Calculated properties

When an O atom (neighbours Ga at 1.83 Å (which has 4 O), Ga at 1.93 Å (4 O), Ga at 1.94 Å (5 O)) in amorphous In-Ga oxide (In:Ga = 1:2) (defect-free, quenched sample 6, 1 eV broadening, energy scale calibrated to ZnO's measured peak) is calculated with LAK with a full core hole on r²SCAN geometries (remark: not checked against measurements; a learned potential made the glass), the O K-edge XAS peak cross-section (1st of 3 peaks) is 1.24 Mb, the X-ray absorption cross-section σ at the 2nd of 3 O K-edge peaks is 0.91 Mb and the O K-edge XANES intensity at the top of peak 3 of 3 (as a cross section) is 0.32 Mb.